{"formula": "substrate-free Hf0.5Zr0.5O2 film with a thickness of 4 cation layers, cut parallel to the (101) plane of the polar Pca21 crystal", "case": "polar axis c, Hf and Zr in alternate planes, with 1 × (OH⁻ added on the positive face and H⁺ added on the negative face) per 37 Å² cell", "xc": "r²SCAN+rVV10", "remark": "the same calculation in HSE06 missed its lab check; sensitive to the arrangement of H; the k-mesh can miss a band edge", "bulk-based ionization potential (IP) of the positive polar face [eV]": 6.19, "E_vac − E_VBM(bulk) at the negative polar surface [eV]": 6.40}
{"formula": "isolated slab with 4 metal-atom layers built from bulk P42/nmc ZrO2 in the (001) orientation", "case": "indexed on a 3.6 × 3.6 × 5.2 Å cell, bare", "xc": "HSE06 on r²SCAN+rVV10 geometries", "remark": "not checked against measurements; the k-mesh can miss a band edge", "ionisation potential averaged over the two faces [eV]": 8.32, "electron affinity averaged over both surfaces [eV]": 3.29, "computed energy gap (counting any surface states) [eV]": 5.0}
{"formula": "isolated slab with 2 metal-atom layers built from bulk P42/nmc HfO2 in the (101) orientation", "case": "indexed on a 3.6 × 3.6 × 5.2 Å cell, with 4 H2O taken up on each face per 45 Å² cell", "xc": "HSE06 on r²SCAN+rVV10 geometries", "remark": "this method missed its lab check; it may have no barrier to the lower form; sensitive to the arrangement of H; only metastable; the k-mesh can miss a band edge", "ionization energy from the bulk VBM averaged over both surfaces [eV]": 6.60}